{"formula": "cubic CsEuCl3", "sg": "Pm-3m", "xc": "r²SCAN+rVV10", "B0 [GPa]": 26}